[PBEsol] La3ZnN, (11-20) film, about 11 Å thick (on the ordered crystal's own axes), with Lu for the outermost La: calculated band gap = 0.0 eV
[WC] ordered Mg1.5Cd0.5SnO4 (space group Pm, no. 6): calculated band gap = 2.2 eV
[HSE03+SOC] In2SSn(1 1 0) surface (space group I-42d, no. 122), 4.4 Å film: calculated band gap = 1.4 eV
[HISS] Au5Hf (space group Cmmm, no. 65): calculated band gap = 0.0 eV
[r2SCAN+rVV10] ZrTiGeSi3 (space group C2), (100) surface, 4.3 Å film: calculated band gap = 0.0 eV
[r²SCAN] Al6Co6Nb2TaW (space group I4mm, no. 107): calculated band gap = 0.0 eV
[HSE06] AsMo2S2(0 1 0) surface (space group P2_1/m, no. 11), 4.7 Å film: calculated band gap = 0.0 eV
[vdW-DF2] Bi2O2Se (space group C2/c), (100) surface, 8.3 Å film: calculated band gap = 1.8 eV
[LDA] lithium niobate-type GeO3Zn: calculated band gap = 1.7 eV
[DD-r2SCANH] ordered Mg0.5Zn0.25Hg0.25Se (space group Cm, no. 8): calculated band gap = 2.4 eV
[r2SCAN+SOC] HfSi2Ti2(1 0 1) surface (space group P4/mbm, no. 127), 7.5 Å film: calculated band gap = 0.0 eV
[PBEsol] Co2Mn(0 1 0) surface (space group Cmcm, no. 63), 19.0 Å film: calculated band gap = 0.0 eV
[SG4] SrHN (space group Pnma), (010) surface, 9.7 Å film: calculated band gap = 1.1 eV
[HSE06] CoAl5 (space group P-3m1), (11-20) surface, 8.4 Å film: calculated band gap = 0.0 eV
[HISS] SScSe(0 1 0) surface (space group P-1, no. 2), 9.6 Å film: calculated band gap = 2.9 eV
[HSE06] Al2CuNiRu (space group I4mm, no. 107): calculated band gap = 0.0 eV
[HISS] In3NP2(1 1 0) surface (space group Cmc2_1, no. 36), 7.7 Å film: calculated band gap = 2.2 eV
[HSE06] Ag4CuIn(1 1 0) surface (space group P4/mmm, no. 123), 8.4 Å film: calculated band gap = 0.0 eV
[PBEsol] MgSn5Te6(0 1 0) surface (space group C2/m, no. 12), 13.2 Å film: calculated band gap = 0.4 eV
[HSE06] Mg3RuPd2InGe2 (space group Amm2): calculated band gap = 0.0 eV
[HSE06] AuNb8(1 0 0) surface (space group I4/mmm, no. 139), 14.5 Å film: calculated band gap = 0.0 eV
[r²SCAN] AgInLaMg(1 1 0) surface (space group F-43m, no. 216), 5.1 Å film: calculated band gap = 0.0 eV
[HSE06] Ag3ScZn2(10-10) surface (space group P6_3/mmc, no. 194), 7.7 Å film: calculated band gap = 0.0 eV
[HSE06] Ge2Ni6Si(10-10) surface (space group P-62m, no. 189), 11.1 Å film: calculated band gap = 0.0 eV
[HSE06] Bi2CaMg (space group P4/nmm, no. 129): calculated band gap = 0.0 eV
[HSE06] AgAl5Ni4(1 1 0) surface (space group P4/mmm, no. 123), 4.1 Å film: calculated band gap = 0.0 eV
[HSE06] Cr3V5(1 1 0) surface (space group P4/mmm, no. 123), 10.2 Å film: calculated band gap = 0.0 eV
[LDA] ordered GaP0.5As0.5, thin film exposing the (010) face, about 14 Å thick ({11-20} on the underlying hexagonal axes): calculated band gap = 0.5 eV
[HSE06] Ru3V, thin film exposing the (111) face, about 9 Å thick, with Zn for the outermost Ru: calculated band gap = 0.0 eV
[MVS] S12W2Y5 (space group C2/m, no. 12): calculated band gap = 0.0 eV
[HSE06] BaLaCuS3 (space group P21/m), (010) surface, 4.1 Å film: calculated band gap = 2.7 eV
[PBEsol] Al3Au2Hf2RhZr (space group Amm2, no. 38): calculated band gap = 0.0 eV